[DFT-r2SCAN] La10Sn3Te3 [P-62m, no. 189]: states at the Fermi level = 0.66 per eV per atom
[DFT-r2SCAN] Ba2Pt6ZnP [R-3m, no. 166]: states at the Fermi level = 0.52 per eV per atom
[DFT-r2SCAN] MnAuAsO [P4/nmm, no. 129]: states at the Fermi level = 0.40 per eV per atom
[DFT-r2SCAN] HoAgPb [P63mc]: states at the Fermi level = 0.13 per eV per atom
[DFT-r2SCAN] ordered Ba0.75Ca0.25Al2 [R3m, no. 160]: states at the Fermi level = 0.50 per eV per atom
[DFT-r2SCAN] Au5ZnAl2 [C2/c, no. 15]: states at the Fermi level = 0.30 per eV per atom
[DFT-r2SCAN] Y4Rh7Sb6 [Im-3m, no. 229]: states at the Fermi level = 0.47 per eV per atom
[DFT-r2SCAN] Mg3Ag6Al2 [P-1, no. 2]: states at the Fermi level = 0.25 per eV per atom
[r²SCAN+rVV10] Ba2YMnTe5 [Cmc21, no. 36]: states at the Fermi level = 0.33 per eV per atom
[DFT-r2SCAN] Ca2MgAl3 [R-3m, no. 166]: states at the Fermi level = 0.49 per eV per atom
[DFT-r2SCAN] Sc6BiAs2S3 [C2/m, no. 12]: states at the Fermi level = 0.39 per eV per atom
[DFT-r2SCAN] ZnGa4Al7 [P-3m1, no. 164]: states at the Fermi level = 0.34 per eV per atom